First-principles data

Within HSE06, the Zn_Si-S_Si associate in silicon (Si) (charge +1, spin 1/2, about Cs symmetry, nucleus: Si with 4 Si at 2.35 to 2.36 Å, 3.81 Å from the atom with the most spin, mean of 2 alike, the lower in isotropic coupling's size of 2 such) (remark: probably depends on the cell's size; the isotropic part lacks core polarization) is found to have a principal ²⁹Si hyperfine value (smallest in size) of -1.19 MHz, a principal ²⁹Si hyperfine value (middle in size) of -1.25 MHz and a principal ²⁹Si hyperfine value (largest in size) of -8.71 MHz.
Re_Si in 4H-silicon carbide (4H polytype, charge +2, spin 1/2, on the quasi-cubic site of Si, about C1 symmetry, nucleus: Si with 4 C at 1.87 to 1.94 Å, 3.18 Å from the atom with the most spin) was studied in HSE06 (remark: the isotropic part lacks core polarization), where its principal ²⁹Si hyperfine value (smallest in size) equals -25.6 MHz, its principal ²⁹Si hyperfine value (middle in size) equals -25.9 MHz and its principal ²⁹Si hyperfine value (largest in size) equals -34.6 MHz.
Within HSE06, Fe_Si in zincblende Si0.5Ge0.5 (an ordered alloy, charge 0, spin 2, about C3v symmetry, nucleus: Si with 4 Ge at 2.38 to 2.41 Å, 3.96 Å from the atom with the most spin, mean of 6 alike) (remark: the isotropic part lacks core polarization) is found to have a principal ²⁹Si hyperfine value (smallest in size) of -3.91 MHz, a principal ²⁹Si hyperfine value (middle in size) of -4.19 MHz and a principal ²⁹Si hyperfine value (largest in size) of -7.00 MHz.
The Li_i-Al_Si associate in alpha-quartz silica [P3221, trigonal] (charge +1, spin 1/2, about C1 symmetry, nucleus: Si with 4 O at 1.60 to 1.64 Å, 3.85 Å from the atom with the most spin) was studied in HSE06 (remark: HSE06, which gave the structure, may spread the hole too far; the isotropic part lacks core polarization), where its principal ²⁹Si hyperfine value (smallest in size) equals 3.91 MHz, its principal ²⁹Si hyperfine value (middle in size) equals 5.31 MHz and its principal ²⁹Si hyperfine value (largest in size) equals 5.46 MHz.
The P_Si-B_Si associate in sinoite (disilicon dinitride oxide) (charge +1, spin 1/2, about C1 symmetry, nucleus: Si with 1 O at 1.61 Å and 3 N at 1.70 to 1.82 Å, 1.82 Å from the atom with the most spin) was studied in HSE06 (remark: not fully relaxed; the isotropic part lacks core polarization), where its principal ²⁹Si hyperfine value (smallest in size) equals 23.9 MHz, its principal ²⁹Si hyperfine value (middle in size) equals 24.3 MHz and its principal ²⁹Si hyperfine value (largest in size) equals 25.1 MHz.
Within HSE06, Re on Si's site in β-Si3N4 [P63/m] (charge +2, spin 1/2, about Cs symmetry, nucleus: Si with 4 N at 1.70 to 1.78 Å, 3.03 Å from the atom with the most spin, mean of 2 alike) (remark: the isotropic part lacks core polarization) is found to have a principal ²⁹Si hyperfine value (smallest in size) of -20.0 MHz, a principal ²⁹Si hyperfine value (middle in size) of -20.3 MHz and a principal ²⁹Si hyperfine value (largest in size) of -27.6 MHz.
The V_Zr-P_Si associate in zircon (ZrSiO4) (charge 0, spin 1/2, about C1 symmetry, nucleus: Si with 4 O at 1.63 Å, 3.46 Å from the atom with the most spin) was studied in HSE06 (remark: this charge is never the stable one; the isotropic part lacks core polarization), where its principal ²⁹Si hyperfine value (smallest in size) equals 0.31 MHz, its principal ²⁹Si hyperfine value (middle in size) equals 1.43 MHz and its principal ²⁹Si hyperfine value (largest in size) equals 1.50 MHz.